[DFT (r2SCAN)] Cu3Ni in I4/mmm: ρ × λ (worst axis) = 8.83 ×10⁻¹⁶ Ω m²
[DFT (r2SCAN)] Sn4Pd6Y in P-6m2: ρ × λ (worst axis) = 21.2 ×10⁻¹⁶ Ω m²
[DFT (r2SCAN)] Ni5Cr in P-62m: ρ × λ (worst axis) = 13.3 ×10⁻¹⁶ Ω m², degree of transport spin polarisation = -2 %
[DFT (r2SCAN)] Ti2SiP3 in P-4m2: ρ × λ (worst axis) = 94.4 ×10⁻¹⁶ Ω m²
[DFT (r2SCAN)] Ga2InLa2 in P4/mbm: ρ × λ (worst axis) = 25.6 ×10⁻¹⁶ Ω m²
[DFT (r2SCAN)] ZnPtPd in I4mm: ρ × λ (worst axis) = 11.1 ×10⁻¹⁶ Ω m²
[DFT (r2SCAN)] TiHfC in Pmmn: ρ × λ (worst axis) = 33.4 ×10⁻¹⁶ Ω m²
[DFT (r2SCAN)] GaAuMg2Ba in I4mm: ρ × λ (worst axis) = 17.8 ×10⁻¹⁶ Ω m²